DFT results

Task: estimate the PET-MAD-S 1.6 (machine-learned potential) result for rhombohedral Sc2CS (R3m, no. 160).
Answer: bulk modulus 79 GPa

Task: estimate the DFT (PBE) result for monoclinic ordered Hf0.25Ti0.75O2 (P2/m, no. 10).
Answer: hole mass (harmonic mean over directions) 2.236 m_e

Task: estimate the DFT (PBEsol) result for monoclinic ordered PdNiGe0.5Si1.5 (Pm, no. 6) (ε_biax = +0.5% in the (001) plane).
Answer: lattice constant a 5.421 Å, lattice constant b 3.422 Å, lattice constant c 5.875 Å, density 7.422 g/cm³, mean distance to the nearest neighbour 2.348 Å and shortest distance from Ge to its first shell of neighbours 2.332 Å

Task: estimate the r2SCAN meta-GGA result for monoclinic Ti3VO8 (P2/m, no. 10).
Answer: volume 10 Å³/atom